Cr3N2 (R-3m) (-0.8% uniaxial deformation along [1-100]) was studied in r²SCAN, where its lowest q = 0 optical phonon frequency ν_opt (minus sign if imaginary) equals 161.1 cm^-1.
Within GGA-PBEsol, BaSrPdGa (R3m) (at p = 4 GPa) (remark: without LO-TO splitting) is found to have a top zone-centre optical mode of 203 cm^-1.
Within mBJ, Sr2LaTaO6 (C2/m) is found to have a calculated bandgap of 5.0 eV.
Al2PAs (Pmc21) (at 2 GPa) was studied in DD-RSH-CAM, where its calculated bandgap equals 2.4 eV.